TASK predicts that Al_In with added F near the a-HfO2/a-In2O3 interface (3.0 Å from interface 1 on the amorphous In2O3 side) (remark: one site in one model; one charge is only metastable; the glass itself may hold the carrier; includes a wider rearrangement of the stack; the same calculation in HSE06 missed its lab check) has a trap energy E_T − E_V for the 0/-1 transition, with respect to the a-In2O3 valence band of -0.35 eV.